First-principles data

Compound  Symmetry  Method  Remark  top zone-centre optical mode [cm^-1]
MgZn2Ga2O6  R3m  r2SCAN  without LO-TO splitting  675